r²SCAN gives W2Co5Rh (space group Amm2) a Bader partial charge averaged over W sites of 0.78 e, a Bader partial charge averaged over Co sites of -0.17 e and a Bader partial charge averaged over Rh sites of -0.72 e.
r²SCAN+rVV10 predicts that La₂RhSi (space group R3m, No. 160) has a Bader partial charge averaged over La sites of 1.01 e, a Bader partial charge averaged over Rh sites of -1.38 e and a Bader partial charge averaged over Si sites of -0.64 e.
r²SCAN+rVV10 gives RbCaCdCl₅ (space group C2/c, No. 15) a Bader partial charge averaged over Rb sites of 0.88 e, a Bader partial charge averaged over Ca sites of 1.60 e, a Bader partial charge averaged over Cd sites of 1.18 e and a Bader partial charge averaged over Cl sites of -0.73 e.
r²SCAN+U gives Mn₃F₁₀ (space group P1̄, No. 2) a Bader partial charge averaged over Mn sites of 2.11 e and a Bader partial charge averaged over F sites of -0.63 e.
r²SCAN predicts that AcPdGa (space group P6̄m2, No. 187) has a Bader partial charge averaged over Ac sites of 1.65 e, a Bader partial charge averaged over Pd sites of -1.18 e and a Bader partial charge averaged over Ga sites of -0.47 e.
r²SCAN predicts that Ba₂CaBiO₅ (space group Cmc2₁, No. 36) has a Bader partial charge averaged over Ba sites of 1.53 e, a Bader partial charge averaged over Ca sites of 1.56 e, a Bader partial charge averaged over Bi sites of 2.05 e and a Bader partial charge averaged over O sites of -1.33 e.
r²SCAN+rVV10 predicts that C₁₇H₁₈N₂O₃ (space group P1̄, No. 2) has a Bader partial charge averaged over C sites of 0.12 e, a Bader partial charge averaged over H sites of 0.07 e, a Bader partial charge averaged over O sites of -0.74 e and a Bader partial charge averaged over N sites of -0.48 e.
r²SCAN+rVV10 predicts that La₄SiSeS₂ (space group P2/m, No. 10) has a Bader partial charge averaged over La sites of 1.59 e, a Bader partial charge averaged over Si sites of -1.90 e, a Bader partial charge averaged over Se sites of -1.44 e and a Bader partial charge averaged over S sites of -1.50 e.
r²SCAN+rVV10 gives LaBi₂ (space group Cmmm, No. 65) a Bader partial charge averaged over La sites of 1.43 e and a Bader partial charge averaged over Bi sites of -0.71 e.
r²SCAN gives Ta₆Mn₅Co (space group Immm, No. 71) a Bader partial charge averaged over Ta sites of 0.77 e, a Bader partial charge averaged over Mn sites of -0.76 e and a Bader partial charge averaged over Co sites of -0.82 e.
r²SCAN predicts that Mg₆Pd₂Zn (space group P3̄m1, No. 164) has a Bader partial charge averaged over Mg sites of 1.45 e, a Bader partial charge averaged over Pd sites of -3.58 e and a Bader partial charge averaged over Zn sites of -1.55 e.
r²SCAN gives Y₄CuIn (space group P2₁/m, No. 11) a Bader partial charge averaged over Y sites of 1.22 e, a Bader partial charge averaged over Cu sites of -2.44 e and a Bader partial charge averaged over In sites of -2.43 e.